Simulation summary

At the hybrid DFT (HSE06) level, tetragonal Na₂TlPS₄ (I4̄2m, #121) shows a me* of 0.56 m₀.

According to DFT (PBEsol), rhombohedral LiRuO₃ (R3̄c, #167) has a ΔEf of -1.37 eV atom⁻¹.